Within revTPSS, ordered BaSe0.5S0.5 [#123] is found to have a ΔE_mix vs. Fm-3m BaS and Fm-3m BaSe of 12.03 meV/atom.